compound & system & theory & remark & C–Ge separation averaged over 3 neighbours of the defect's carbon atom (64-site supercell, single-k-point sampling) [Å] & N–Ge separation averaged over 3 neighbours of the defect's nitrogen atom (64-site supercell, single-k-point sampling) [Å] \\
\hline
Ge-I & C$_{\mathrm{Ge}}$–N$_{\mathrm{Ge}}$, at the measured lattice, charge 0, C3v symmetry & HSE06 & the cell may be too small & 1.989 & 1.945 \\